| Formula | Symmetry | Theory | Remark | Result |
|---|---|---|---|---|
| ordered Rb0.5K0.5CaF3 | No. 225 | DFT (r2SCAN) | doubtful | hole conductivity effective mass (directional harmonic mean) 3.709 m₀ |
| PdGe | No. 194 | DFT (LDA) | - | volumetric mass density 9.200 g/cc; nearest-neighbor distance averaged over all atoms 2.537 angstrom; lattice parameter along the a axis 3.726 angstrom; c-axis lattice parameter 5.376 angstrom; average Pd-site bond length (6 nearest neighbors) 2.537 angstrom |